r2SCAN+DMFT at 600 K gives Cu3GeSi2O9 [P-1, triclinic] a relative DMFT spectral weight of the magnetic ions at the poorer gap edge (taken as 0 for no gap or a gap set by a wide band) of 47 %.